## V2N (P-31m), Mn migration by the vacancy mechanism, on V's site, paired with a vacancy of V
optB86b-vdW on r2SCAN geometries results
m_Mn at the TS: 0 μ_B

## Mo3Al (Pm-3n), Mn migration by the vacancy mechanism, on Mo's site, paired with a vacancy of Mo
RPBE on r2SCAN geometries results
m_Mn at the TS: 2.16 μ_B

## molybdenum monophosphide (MoP) (P-6m2), vacancy-assisted Mn migration, on the Mo sublattice, in a pair with one Mo vacancy
optB86b-vdW on r2SCAN geometries results
m_Mn at the TS: 1.71 μ_B

## columbium (Nb) (Im-3m), point defect Mn_Nb
optB86b-vdW on r2SCAN geometries results
Mn site moment, m(Mn): 2.04 μ_B